Within PBEsol on r2SCAN geometries, vacancy-mediated migration of Zn in RuTi (Pm-3m) (Ti-substitutional, in a pair with V_Ti, rich limits at Δμi = 0 or zero vacancy formation energy, whichever is reached first, without other compounds) (remark: the same calculation in r2SCAN missed its lab check; may not be converged with the cell's size; an upper bound; diffusion in real samples may be far faster) is found to have an activation energy of diffusion with equilibrium vacancies, Ru-rich of 5.21 eV and an activation energy of diffusion with equilibrium vacancies, Ti-rich of 6.72 eV. Within optB86b-vdW on r2SCAN geometries, vacancy-mediated migration of Re in Ti3SiC2 (titanium silicon carbide) (P6_3/mmc) (substitutional on the Si site, paired with V_Si) (remark: the same calculation in r2SCAN missed its lab check; diffusion in real samples may be far faster) is found to have an Ea for diffusion, equilibrium cv, vs. bulk Si of 3.09 eV.